Computed values

reaction Al(C2H5)* → Al* + C2H5* on Al-terminated Ni2Al3(10-11); optB88-vdW//rev-vdW-DF2 (remark: this method puts whole depositions too far uphill); reaction energy with each species adsorbed separately: -0.30 eV
reaction Ru(chd)(CO)2* → Ru(CO)2* + chd* on Al/Ru-terminated RuAl(110), chd: 1,3-cyclohexadiene; RPBE//rev-vdW-DF2 (remark: this method puts whole depositions too far uphill); reaction energy with each species adsorbed separately: 0.28 eV